PBE0@PBE predicts that the (110) surface plane of rock-salt lead telluride (slab thickness = 11.6 Å) has a calculated bandgap energy of 1.30 eV. When bulk PbTe (rock salt, Fm-3m) is measured, the band gap is 0.31 eV (300 K).

PBEsol gives the (11-20) surface plane of InGaNAs [P3m1, #156] (slab thickness = 7.5 Å) an electron affinity χ of 4.53 eV.

LDA+U predicts that half-Heusler DyNiSb has a magnetic moment per atom of 1.66 μB per atom.

SevenNet-0 (machine-learned potential) gives Li3ZnSn [R3m, #160] a min. optical phonon freq. at Γ (imag. as negative) of 94.65 1/cm.